Computed values

Calculations on GaCuCl4 (P-42c) with r2SCAN+rVV10 yield a formation energy from the elements of -1.16 eV per atom.
Calculations on TiNa3F6 (P21/c) with r2SCAN+U yield a formation energy from the elements of -3.31 eV per atom.
With rev-vdW-DF2, we obtain for BaCu4As2 (R-3m) a formation energy from the elements of -0.35 eV per atom.
With r²SCAN, we obtain for Mg2NiZn3 (R-3m) a formation energy from the elements of -0.25 eV per atom.
Calculations on VCuF6 (P-1) with r²SCAN yield a formation energy from the elements of -2.67 eV per atom.
Calculations on orthorhombic germanium(II) sulfide with r2SCAN+D4 yield a formation energy from the elements of -0.28 eV per atom. In experiments on GeS (Pnma), the formation enthalpy is -69 kJ/mol (orthorhombic).
With optB86b-vdW, we obtain for ZrAu (Cmcm) a formation energy from the elements of -0.53 eV per atom.
With r²SCAN, we obtain for AlInS3 (P61) a formation energy from the elements of -1.02 eV per atom.
With r²SCAN, we obtain for Ca2Pt3Si5 (Ibam) a formation energy from the elements of -0.88 eV per atom.
Calculations on ordered Sr0.75Ca0.25O (Pm-3m) with r²SCAN yield a formation energy from the elements of -3.01 eV per atom.
With r²SCAN, we obtain for FeMnY2O6 (P21/c) a formation energy from the elements of -2.92 eV per atom.
Calculations on NiMgSi2O6 (C2/c) with r2SCAN+U yield a formation energy from the elements of -2.76 eV per atom.